DFT results

r2SCAN+rVV10 run on otherwise bare Ge(001)-(2×1), reaction H* + H* → H2(g) (recombinative desorption) at neighbouring atoms of two dimers in one row (Ge-H and Si-H), 2.56 nm² cell (remark: not checked against measurements) finished: reaction energy to the separated products = 1.38 eV, ΔE_rxn (adsorbed products, before desorption) = 1.44 eV
rev-vdW-DF2 run on surface step Rh(CH2CHCHCH2)* + O* → Rh(CH2CHCCH2)* + OH* on the (111) face of rhodium (remark: this method puts whole depositions too far uphill) finished: ΔE_rxn (species adsorbed separately) = 0.15 eV
optB88-vdW//rev-vdW-DF2 run on ring cleavage of surface-bound cyclo[C(CH2CH3)(O)CHCHCHCH] to give the open-chain species CH3CH2C(O)CHCHCHCH* on Ir(111) (remark: not checked against measurements) finished: ΔE_rxn (species adsorbed separately) = -0.16 eV
rev-vdW-DF2 run on CH3C(CH)CH2(a) → CH2C(CH)CH2(a) + H(a) on RhAl(110)-Al/Rh (remark: not checked against measurements) finished: ΔE_rxn (species adsorbed separately) = 0.34 eV
RPBE//r2SCAN+rVV10 run on amorphous SiO2 with 4.1 Si-CH3 per nm², etch step (*O)3Si(CH3) + HF(g) + H2O(g) → (*O)2SiF(CH3) + *OH + H2O(g) (HF breaking the Si-O back bond, with H2O as the proton's relay), at the Si that starts bonded to O at 1.62, O at 1.64, O at 1.67 and C at 1.85 Å, whose 1.62 Å bond breaks, 1.45 nm² cell (remark: not checked against measurements; may include the release of crowding strain; one patch of a glass that a learned potential made; one site of one small amorphous model) finished: energy of reaction for infinitely separated reactants and products = -0.03 eV, relative energy of the adsorbed product state (separated reactants = 0) = -0.11 eV
optB88-vdW//r2SCAN+rVV10 run on a-Al2O3 with an OH site density of 7.2 sites/nm², reaction O-H* + B2H6 → O-B2H5* + H2, 1.11 nm² cell (remark: not checked against measurements; one patch of a glass that a learned potential made; the slab has a lower form) finished: energy of the separated products relative to the separated reactants, with surface annealing = -0.87 eV
RPBE//rev-vdW-DF2 run on surface step Si2H6* + I* → SiH3SiH2* + HI* on the (111) face of molybdenum (remark: not checked against measurements) finished: ΔE_rxn (species adsorbed separately) = 0.83 eV
optB88-vdW//r2SCAN+rVV10 run on W(110) (clean surface), reaction HfCl4 → HfCl3* + Cl* at a full inhibitor layer of benzaldehyde (bound by benzaldehyde → C7H5O* + ½ H2; 2.0 per nm²), 1.48 nm² cell (remark: not checked against measurements; the inhibitors move aside, over an unknown barrier) finished: reaction energy with the products still adsorbed, referenced to the separated reactants = -1.35 eV
RPBE//r2SCAN+rVV10 run on clean C54-TiSi2(001) surface, reaction C4H10O3P* → C4H10O2P* + O* at a full inhibitor layer of butylphosphonic acid (bound by BuPO3H2 → PC4H10O3* + H*; 3.8 per nm²), 1.57 nm² cell (remark: r2SCAN+rVV10 missed its lab check on layers' densities and losses; the products may lie far above their lowest places; the slab has a lower form) finished: ΔEr (products adsorbed on the surface) = 0.30 eV
rev-vdW-DF2 run on cleavage of SiCl2CH2CHCH2* into CH2CHCH2* and SiCl2* on δ-Ni2Si(100) terminated by Ni (axis convention b < a < c) (remark: not checked against measurements) finished: ΔE_rxn (species adsorbed separately) = 0.30 eV
r2SCAN+rVV10//rev-vdW-DF2 run on the reaction NH* → H* + N* on Si-terminated MnP-type RhSi(011) (axes b < a < c) (remark: not checked against measurements) finished: ΔE_rxn (species adsorbed separately) = 0.65 eV
rev-vdW-DF2//r2SCAN+rVV10 run on NH2/NH-terminated amorphous Si3N4 (4.3 NH2/nm², 4.3 NH/nm²), reaction N-H* + HfCl4 → N-HfCl3* + HCl at a full inhibitor layer of hexafluoroacetylacetone (enol) (bound by Hhfac + NH2* → C5HO2F6* + NH3; 1.7 per nm²), less one molecule per cell,, 1.16 nm² cell (remark: not checked against measurements; its edge-sharing tetrahedra may be unusually reactive; one patch of a glass that a learned potential made; the slab has a lower form) finished: reaction energy including product desorption, relative to the separated reactants = -0.01 eV